Relaxed structures from a DFT study of these cases:
- (dimethylamino)dimethyl(octyl)silane adsorbed on amorphous HfO2 with 6.7 OH per nm²
- the reaction SiMe2(nOct)(NMe2) → SiMe2(nOct)* + NMe2* (SiMe2(nOct)(NMe2) = (dimethylamino)dimethyl(octyl)silane) on amorphous HfO2 with 6.7 OH per nm²
- the reaction O-H* + SiMe2(nOct)(NMe2) → O-SiMe2(nOct)* + HNMe2 (SiMe2(nOct)(NMe2) = (dimethylamino)dimethyl(octyl)silane) on amorphous HfO2 with 6.7 OH per nm²

They can include metastable forms and reference structures, such as a clean host or a free molecule. Learned potentials proposed many of the starting structures, and made any amorphous part.

A slab (C12H57Hf56NO126Si), relaxed in r2SCAN+rVV10 with the first 98 atoms held:
253
Lattice="15.2472 0 0 -0.319 15.6743 0 0 0 35" pbc="T T F"
H 7.604 2.005 6
H -0.179 9.842 6
O 8.225 2.324 6.655
O 0.442 10.161 6.655
H 1.45 0.731 7.021
H 4.524 0.804 7.006
H 8.914 8.568 7.021
H 11.988 8.641 7.006
O 8.821 7.727 7.479
O 1.038 15.564 7.479
O 3.826 1.022 7.627
O 11.291 8.86 7.627
H 10.919 1.131 7.691
H 3.136 8.968 7.691
O 7.547 5.319 7.87
O -0.236 13.156 7.87
O 5.129 7.232 8.066
O 12.593 15.069 8.066
Hf 7.816 3.453 8.209
H 10.625 4.383 8.22
Hf 0.032 11.29 8.209
H 2.842 12.22 8.22
O 5.897 3.012 8.3
O 10.089 3.586 8.312
O 13.361 10.85 8.3
O 2.306 11.423 8.312
O 10.721 0.922 8.61
Hf 7.031 7.106 8.558
O 2.938 8.759 8.61
Hf 14.495 14.944 8.558
O 2.511 3.734 8.75
O 9.975 11.571 8.75
O 11.856 6.194 8.916
Hf 10.344 7.409 8.914
O 4.073 14.031 8.916
Hf 2.561 15.247 8.914
Hf 4.123 2.649 8.981
H 1.353 7.215 8.958
Hf 11.587 10.486 8.981
H 8.817 15.052 8.958
O 14.827 1.235 9.287
O 7.044 9.072 9.287
O 0.89 6.638 9.578
O 8.354 14.475 9.578
O 14.596 4.25 9.751
Hf 4.214 7.455 9.782
O 6.813 12.088 9.751
Hf 11.678 15.292 9.782
O 8.764 6.704 9.932
O 0.981 14.541 9.932
Hf 10.463 2.474 10.042
Hf 2.68 10.312 10.042
O 3.262 1.059 10.13
O 8.433 2.797 10.117
Hf 1.417 4.688 10.109
O 10.726 8.896 10.13
O 0.65 10.634 10.117
Hf 8.881 12.526 10.109
Hf 13.088 5.505 10.356
O 3.423 5.713 10.39
O 6.07 6.754 10.431
Hf 5.305 13.342 10.356
O 10.887 13.55 10.39
O 13.534 14.591 10.431
O 11.571 4.074 10.567
O 3.788 11.911 10.567
O 12.37 1.489 10.836
Hf 14.381 2.308 10.78
O 4.586 9.326 10.836
Hf 6.598 10.145 10.78
O 4.514 3.097 10.872
O 11.978 10.934 10.872
O 10.217 0.44 10.973
O 13.995 7.212 10.951
O 2.434 8.277 10.973
O 6.212 15.049 10.951
O 1.076 2.909 11.216
O 8.54 10.746 11.216
O 6.831 4.718 11.661
Hf 7.788 6.702 11.7
Hf 0.68 7.495 11.69
O 14.295 12.555 11.661
Hf 0.005 14.54 11.7
Hf 8.144 15.332 11.69
Hf 4.758 4.939 11.828
Hf 12.222 12.776 11.828
Hf 2.804 2.056 11.92
Hf 10.268 9.893 11.92
O 0.854 5.526 11.956
O 8.318 13.363 11.956
O 11.955 6.266 12.061
O 4.172 14.104 12.061
O 10.081 2.694 12.168
Hf 8.046 3.218 12.179
O 13.575 4.257 12.203
O 2.298 10.531 12.168
Hf 0.263 11.055 12.179
O 5.792 12.094 12.203
O 14.614 0.879 12.258
O 7.298 1.352 12.35
O 9.196 8.193 12.339
O 6.811 8.738 12.269
O 14.738 9.186 12.327
O 1.764 0.339 12.351
O 3.046 4.089 12.598
Hf 11.31 4.39 12.634
O 9.193 5.202 12.556
O 10.514 11.916 12.601
Hf 3.536 12.225 12.631
O 1.403 13.029 12.552
Hf 11.383 0.891 12.742
O 4.583 6.873 12.795
Hf 13.142 7.807 12.761
Hf 3.581 8.729 12.751
O 12.063 14.699 12.793
Hf 5.336 15.594 12.825
O 4.306 1.36 13.142
O 11.671 9.073 13.166
O 9.66 0.076 13.476
O 12.137 2.625 13.497
O 1.835 7.914 13.466
O 4.366 10.457 13.484
Hf 14.957 4.731 13.607
O 14.531 6.726 13.605
Hf 7.19 12.587 13.593
O 6.849 14.6 13.605
O 7.339 6.671 13.727
O 14.817 14.497 13.732
O 5.15 4.573 13.92
O 12.618 12.4 13.922
Hf 0.583 0.927 13.994
Hf 8.027 8.785 13.991
O 2.2 2.263 14.212
O 7.885 3.587 14.248
O 9.648 10.119 14.244
O 0.096 11.4 14.244
O 14.942 2.764 14.252
O 7.148 10.626 14.29
O 10.699 4.803 14.533
O 2.88 12.552 14.527
Hf 3.09 4.2 14.583
Hf 10.545 12.051 14.587
Hf 5.463 6.707 14.747
O 11.843 0.538 14.834
O 1.395 5.265 14.8
Hf 8.743 5.525 14.753
O 8.865 13.124 14.813
Hf 0.954 13.327 14.751
Hf 12.948 14.523 14.753
O 4.397 14.89 14.781
H 14.989 7.152 14.916
O 4.005 8.387 14.852
O 13.399 9.224 15.013
O 5.631 12.387 15.043
H 7.249 15.015 14.963
Hf 3.696 1.01 15.102
O 5.999 1.398 15.117
Hf 13.147 2.314 15.145
O 13.423 4.492 15.1
O 9.434 7.591 15.071
O 1.655 15.439 15.093
Hf 11.132 8.861 15.172
Hf 5.336 10.195 15.153
O 12.236 7.079 15.331
O 14.269 0.58 15.411
Hf 6.191 3.451 15.366
Hf 2.19 7.271 15.38
O 6.445 8.438 15.377
Hf 13.649 11.253 15.378
Hf 9.69 15.138 15.38
O 3.742 5.932 15.625
O 11.216 13.781 15.632
O 4.118 2.991 15.813
O 0.115 7.396 15.836
O 11.576 10.867 15.831
O 6.813 5.394 15.857
O 14.293 13.198 15.861
O 7.631 15.27 15.884
Hf 4.11 13.29 15.951
Hf 11.879 5.26 16.093
O 12.005 3.097 16.717
O 9.77 5.319 16.71
O 4.231 11.11 16.681
O 2.041 13.245 16.687
H 1.495 2.662 16.82
Hf 13.725 8.146 16.803
Hf 6.399 0.455 16.898
O 10.167 0.709 16.951
H 11.284 2.495 16.991
O 2.305 8.373 17.031
H 3.49 10.604 17.047
H 7.76 11.668 16.979
O 4.275 0.472 17.096
H 8.611 9.334 17.148
O 6.722 2.579 17.205
O 14.146 10.271 17.164
O 11.667 8.699 17.258
H 1.682 13.849 17.344
H 6.299 13.492 17.44
O 5.527 14.071 17.395
H 1.107 4.252 17.461
H 9.387 5.795 17.454
H 9.433 0.778 17.579
O 13.011 6.218 17.623
H 1.524 8.45 17.6
H 11.599 9.582 17.64
H 9.408 11.702 17.597
C 1.161 3.19 17.717
H 7.234 7.418 17.7
H 6.195 9.747 17.752
C 8.39 11.373 17.825
H 3.707 0.801 17.872
H 0.141 2.856 17.932
H 4.781 7.695 17.939
H 1.058 0.433 17.996
H 7.14 2.861 18.022
H 14.625 10.447 17.977
H 5.832 5.415 18.107
C 8.322 9.87 18.062
H 4.457 3.39 18.221
H 3.343 5.642 18.158
H 13.312 5.925 18.484
O 14.847 8.232 18.495
C 6.938 9.393 18.48
O 7.477 0.585 18.597
C 6.824 7.88 18.606
H 8.058 11.923 18.711
C 5.393 7.389 18.798
H 9.052 9.576 18.824
C 1.545 0.245 18.955
C 3.902 5.308 19.038
C 5.317 5.876 18.958
H -0.147 7.469 19.016
H 1.588 14.885 18.968
C 3.927 3.776 19.099
H 7.285 15.48 19.142
N 2.682 1.146 19.156
Si 2.292 2.883 19.176
H 7.447 7.54 19.444
H 6.651 9.873 19.425
H 4.94 7.883 19.668
H 0.794 0.321 19.753
H 5.875 5.575 19.855
H 3.387 5.722 19.914
H 4.522 3.471 19.97
H 3.586 15.348 20.028
C 3.516 0.67 20.263
H 4.37 1.332 20.408
C 1.377 3.317 20.752
H 1.129 4.382 20.764
H 0.441 2.763 20.852
H 2.96 0.604 21.208
H 1.982 3.121 21.639
